Calculated properties

formula, space group, case, functional, remark, result
H atom adsorbed on the Pt(111) surface, -, -, r²SCAN+rVV10//rev-vdW-DF2, the same calculation in rev-vdW-DF2 missed its lab check, E_form (ref. H2(g)) -0.61 eV
gaseous CoOI2, -, name: diiodooxocobalt, ωB97M-V//ωB97X-D3(BJ), "a ground state's spin is unsure; not a one-electron transition, so may not be a spectrum's first strong band", energy change of the anion on relaxation from the neutral geometry -1.08 eV
OSG (SiCOH) with one methyl group per Si atom (modeled as Si22C22O33H66), -, "reaction Si-CH3 + H2O → Si-OH + CH4 of one molecule with one Si-CH3 bond, via the lowest-energy TS located among the bonds studied", r²SCAN on r²SCAN+rVV10 geometries, "barely checked against measurements; the glass is a bond-switching model; probably about 0.2 eV too low, to judge by coupled cluster on molecules", activation energy Ea from the lowest-energy pre-reaction state at the bond 1.92 eV
intermediate in the aqueous cleavage of the Si-O bond of Si(CH(CH3)2)(OH)2-OSiH3 (a cluster model of a low-k film or a silane's monolayer) by OH⁻, -, "3 further explicit waters, etchant at 1 mol/L, associative path; at this point: adduct", ωB97M-V/SMD//B3LYP-D4, -, WBI(Si–O_leaving) 0.47; IAO net charge q(Si) of the central atom 1.74 e; intrinsic atomic orbital (IAO) charge of the departing oxygen -1.02 e
quartz (silicon(IV) oxide), P3221, "substitutional B on the Si site next to substitutional C on the O site (BSi–CO), ground-state configuration in each charge state", r2SCAN, the supercell may bias an open shell's anisotropy; not checked against measurements, "algebraically smallest eigenvalue of Pij, the elastic dipole tensor, in the 0 charge state (positive if the crystal expands) -12.9 eV; second-largest principal component of the elastic dipole tensor for charge state 0 (positive if the defect expands the lattice) -1.2 eV; highest principal component of the elastic dipole tensor, P_max (charge state 0, positive for expansion of the host) 10.3 eV"
CNH(ads) on the mixed Sc–Si termination of ScSi(010) (unit cell edges c < a < b), -, -, RPBE//rev-vdW-DF2, the same calculation in rev-vdW-DF2 missed its lab check, "ΔEf (vs. CH4(g), NH3(g), H2(g)) 2.08 eV"
anatase TiO2 with 1 Ti replaced by Hf in a supercell of 8 formula units, -, "biaxially strained (001) film, ε = 0%, space group P-42m", HSE06 on r²SCAN+rVV10 geometries, not checked against measurements, calculated band gap 3.69 eV
reaction RhF2Cl(g) + e⁻ → RhFCl⁺(g) + F(g) + 2e⁻, -, -, ωB97M-V//ωB97X-D3(BJ), not checked against measurements; a ground state's spin is unsure, thermochemical threshold at 0 K 13.33 eV
clean Ru(0001), -, "reaction Ru(dmbd)(CO)3 → C9H9O3Ru* + H* (by C-H scission; Ru(dmbd)(CO)3 = tricarbonyl(2,3-dimethylbutadiene)ruthenium) at a full inhibitor layer of butylphosphonic acid (bound by BuPO3H2 → PC4H10O3* + ½ H2; 5.7 per nm²), A = 1.57 nm², P = 10 Pa", transition-state theory on r²SCAN+rVV10, "not checked against measurements; a structure isn't fully relaxed; a surface atom is drawn up, over an unknown barrier; from a constrained structure, not a true saddle; the reference layer relaxed to a lower form; with estimated vibrations", "log₁₀ of the Arrhenius prefactor for the surface reaction starting from the adsorbed state, in s⁻¹, at 250 °C 11.7; log10 of the first-order rate constant for reaction of the adsorbed species, in s⁻¹, at 250 °C -68.6"
β-gallium sesquioxide, -, "O vacancy (VO), at the O site with 4 Ga neighbors (average distance 2.01 Å), spin moment 0 μB in the +2 charge state and 1 μB in the +1 charge state, with the +1 charge state in a metastable structure", HSE06, "one charge is never the lowest (negative U); from an extrapolated curve; such barriers missed their lab check, and real ones can be far lower", "height of the crossing point above the initial-state minimum in the configuration coordinate diagram, electron capture at q = +2 0.09 eV; Marcus activation energy for electron capture by the defect in charge state +2 0.11 eV"
gaseous V(OMe)2, -, name: dimethoxovanadium, ωB97X-D3(BJ), -, vanadium–oxygen distance (centre to ligand) 1.781 Å; θ_O-V-O 179 degrees
the aqueous cleavage of the Hf-N bond of Hf(OH)3-NHHf(OH)3 (a cluster model of the oxidised surface of a nitride of Hf) by F⁻, -, "3 further explicit waters, etchant at 1 mol/L, a path on which the metal first binds the new group", ωB97M-V/SMD//B3LYP-D4, "this method missed its lab check; the metal has fewer neighbors than in many solids, so may react far more easily than its film; the metal may hold too few waters; ωB97M-V's barriers on metals are below measured ones; forms with a further bridge, which can be much lower, were left out", "free energy of activation ΔG_act (25 °C, max. rise from reactants or any prior minimum) 87.0 kJ mol⁻¹; log10 k (Eyring, per bond, k in s⁻¹, 25 °C, 1 M etchant) -2.4"